(001)-oriented Pd$_{8}$BiS surface (space group I4/mmm, tetragonal) by r²SCAN+rVV10 -> E$_{surf}$ 0.3 J/m^2